Calculated properties

- orthorhombic HgCdAg4Br8 (Amm2): r²SCAN mean electron mass 0.34 electron masses